Simulation summary

When the band of the antisymmetric Si-N stretch of NH bonded to two Si (one mode per cell) at the reacting site before the step N-H* + Hf(OMe)4 → N-Hf(OMe)3* + MeOH on β-Si3N4(0001) covered with NH2 (6.0 nm⁻²) and NH (6.0 nm⁻²) (lateral cell size 1.5 nm²) is calculated with GGA-PBEsol (remark: not checked against measurements; less sure, as it couples to atoms that were held), the surface-normal component of the infrared intensity per cell is 1.5 km/mol.
When the band of the bend of SiH bonded to three Si (2 modes per cell) at the reacting site after the step Si2H6(g) → Si2H5* + H* (at the two atoms of one dimer (bare Si and bare Si)) on clean Si(001)-(2×1) surface (lateral cell size 2.4 nm²) is calculated with GGA-PBEsol (remark: not checked against measurements; the product may have lower forms), the surface-normal component of the infrared intensity per cell is 0.1 km/mol.
When the band of the bend of CH bonded to two C and Ru (mixed with the C-C stretch of CH bonded to two C and Ru; the 4th highest in wavenumber of 5 such; 2 modes per cell) at the reacting site after the step O-H* + Ru(EtCp)(dmpd) → O-Ru(EtCp)* + Hdmpd (dmpd = 2,4-dimethylpentadienyl) on α-cristobalite SiO2(101) with 4.9 single silanols per nm² (1.6 nm² cell) is calculated with GGA-PBEsol (remark: not checked against measurements; the product may have lower forms), the surface-normal component of the infrared intensity per cell is 68 km/mol.
When the band of the O-C stretch of CH3 bonded to O (mixed with the rock of CH3 bonded to O; the higher in wavenumber of 2 such; one mode per cell) at the reacting site after the step O-H* + Hf(OMe)4 → O-Hf(OMe)3* + MeOH on hydroxylated α-Al2O3(0001) with a bridging OH density of 15.3 nm⁻² (lateral cell size 1.4 nm²) is calculated with r²SCAN+rVV10 (remark: not checked against measurements; the product may have lower forms), the surface-normal component of the infrared intensity per cell is 58 km/mol.
When the band of the antisymmetric deformation of CH3 bonded to N (12 modes per cell) at the reacting site after the step N-H* + Hf(NMe2)4 → N-Hf(NMe2)3* + HNMe2 on NH2/H-terminated AlN(10-10) (one NH2 on each surface Al, one H on each surface N) (lateral cell size 0.9 nm²) is calculated with r²SCAN+rVV10 (remark: not checked against measurements; noisy force constants; the product may have lower forms), the surface-normal component of the infrared intensity per cell is 14 km/mol.